Simulation summary

1. CHNH* → CH* + NH* step on the Al-terminated (110) facet of γ-TiAl: optB88-vdW//rev-vdW-DF2 (remark: the same calculation in rev-vdW-DF2 missed its lab check) activation barrier from the adsorbed reactant 0.34 eV
2. splitting of chemisorbed SiH2Cl into adsorbed SiHCl and a hydrogen adatom on Si-terminated Mo3Si(110): optB88-vdW//rev-vdW-DF2 (remark: the same calculation in rev-vdW-DF2 missed its lab check) activation barrier from the adsorbed reactant 0.22 eV